DFT results

rutile MgF2 (P42/mnm), Pt on Mg's site | DD-RSH-CAM (remark: this charge state isn't settled) | nearest-neighbour distance dNN of Pt (neighbour: F), charge +2 1.89 Å | magnitude of the Pt displacement from its lattice site for defect charge +2 0.01 Å | nearest-neighbour distance dNN of Pt (neighbour: F), charge +1 1.94 Å | magnitude of the Pt displacement from its lattice site for defect charge +1 0.01 Å | nearest-neighbour distance dNN of Pt (neighbour: F), charge 0 2.15 Å | magnitude of the Pt displacement from its lattice site for defect charge 0 0.00 Å